With r²SCAN, we obtain for YFe2Ge2 (space group No. 139) a bulk modulus B_0 of 113 GPa.

Calculations on Y2Ga2Al (space group No. 12) with r²SCAN yield a bulk modulus B_0 of 78 GPa.

With r²SCAN, we obtain for Mn2MoAl (space group No. 225) a bulk modulus B_0 of 132 GPa.

Calculations on Zr5InPb3 (space group P63/mcm) with r²SCAN yield a bulk modulus B_0 of 104 GPa.

With r²SCAN+rVV10, we obtain for Pd2SnTe3 (space group P-3m1) a bulk modulus B_0 of 62 GPa.

Calculations on NpGa4 (space group No. 74) with r²SCAN yield a bulk modulus B_0 of 78 GPa.

Calculations on Hf2ZrNi4Bi4 (space group No. 121) with r²SCAN yield a bulk modulus B_0 of 107 GPa.

With r²SCAN, we obtain for CdZn4Se4S (space group No. 44) a bulk modulus B_0 of 64 GPa.